Calculated properties

- Co3Hf2Mn in R-3m, (0001) plane strained biaxially by -0.5%: DFT (LDA) mean density of states in a window of roughly ±0.2 eV centred on EF 1.112 states/eV per atom, spin polarisation near the Fermi level 6.81 %, max. atomic spin moment ms 1.374 μB, magneto-crystalline anisotropy energy per atom (positive values indicate an easy axis) -0.185 meV/atom, MAE density (easy axis if positive) -2.341 MJ/m³, orbital moment of the most magnetic element -0.006 μB
- SrCd2Sb2 in P-3m1: DFT-PBEsol mean density of states in a window of roughly ±0.2 eV centred on EF 0.028 states/eV per atom, G_VRH 18.19 GPa, Young's modulus E in the Hill approximation 47.81 GPa, elastic constant C11 81.31 GPa, elastic constant C12 30.13 GPa, elastic constant C13 25.46 GPa
- INdO in P4/nmm, with the lattice vectors of NdOAt: r2SCAN+D3(BJ) (remark: doubtful: the cell isn't fully relaxed) mean density of states in a window of roughly ±0.2 eV centred on EF 1.224 states/eV per atom, spin polarisation near the Fermi level 100 %, max. atomic spin moment ms 2.732 μB
- CoTi in Pm-3m, uniaxially strained by -3.6% along [111]: vdW-DF mean density of states in a window of roughly ±0.2 eV centred on EF 1.161 states/eV per atom, Fermi velocity averaged over the Fermi surface 3.014 10⁵ m/s, spin polarisation near the Fermi level 16.52 %, strain-induced change in total energy 10.35 meV/atom, uniaxial stress (tension positive) -6.729 GPa
- Al5Sr2Zn3 in P-4m2: HSEsol (remark: doubtful) mean density of states in a window of roughly ±0.2 eV centred on EF 0.307 states/eV per atom
- V5In in Cmmm: N12 mean density of states in a window of roughly ±0.2 eV centred on EF 0.882 states/eV per atom
- Hg3Lu2Y in P4/mmm: DFT-r2SCAN mean density of states in a window of roughly ±0.2 eV centred on EF 0.637 states/eV per atom
- S4Sn2Te2Zr in P-3m1, pressurized to 2 GPa: DFT (LDA) mean density of states in a window of roughly ±0.2 eV centred on EF 0.374 states/eV per atom
- CoFe2Pd in I4/mmm: DFT-r2SCAN mean density of states in a window of roughly ±0.2 eV centred on EF 0.821 states/eV per atom, Fermi velocity averaged over the Fermi surface 3.608 10⁵ m/s, spin polarisation near the Fermi level -69.73 %, max. atomic spin moment ms 2.994 μB
- Mo2TaTe6 in C2/m: DFT-r2SCAN mean density of states in a window of roughly ±0.2 eV centred on EF 0.303 states/eV per atom
- Al2Mg6Sr in P4/mmm, (001) biaxial strain, ε∥ = +1.5%, ε⊥ = 0: TM (remark: doubtful) mean density of states in a window of roughly ±0.2 eV centred on EF 0.390 states/eV per atom
- CGaTa2 MAX phase in P63/mmc, uniaxially strained by +1.5% along [1-100]: DFT-r2SCAN mean density of states in a window of roughly ±0.2 eV centred on EF 0.374 states/eV per atom, strain-induced change in total energy 2.606 meV/atom, uniaxial stress (tension positive) 3.710 GPa